compound	space group	system	functional	calculated band-gap energy [eV]
C12H11Cl3CoN6	P-1	at 1 GPa	PBEsol+SOC	0.87
InGa6As7	R3m	-0.8% biaxial strain in the (0001) plane	GGA-PBEsol	0.00